Computed values

According to r²SCAN+rVV10, initially bare GaAs(110), after adsorbing 13.3 H per nm² (1.35 nm² cell) (remark: a rebuilt layer, which a real surface needn't reach; from a provisional projection) has an initial-state average ICOHP of the back bonds to As left unbroken, for surface Ga that gains 1 added H neighbors of -5.34 eV and a final-state average ICOHP of the unbroken back bonds to As of surface Ga atoms having 1 added H neighbors of -4.87 eV.